Simulation summary

crystal; space group; case; method; shortest Zr–Ge separation, defect charge 0 [Å]; distance of the Zr atom from the lattice site, charge 0 [Å]
diamond-cubic Ge; Fd-3m; Zr on Ge's site; r²SCAN; 2.56; 1.16